{"compound": "α-quartz SiO2(0001) with 9.7 F per nm²", "system": "etch step (*O)SiF3 + ClF3(g) → *OClF2 + SiF4(g) (ClF3 breaking the last Si-O back bond; once the site has reacted with 1 HF), 1.44 nm² cell", "method": "rev-vdW-DF2//r2SCAN+rVV10", "remark": "not checked against measurements", "E_ads of the reactant (negative if bound) [eV]": -0.21, "reaction energy from separated reactants to separated products [eV]": -0.08, "energy of the separated products relative to the separated reactants for the best site found [eV]": -0.26, "energy of reaction from infinitely separated reactants to surface-bound products prior to desorption [eV]": -0.25}